First-principles data

Compound, Symmetry, Theory, Remark, Average volume per atom [Å³ per atom]
Cu2SSe, P4mm, rev-vdW-DF2, doubtful, 17.9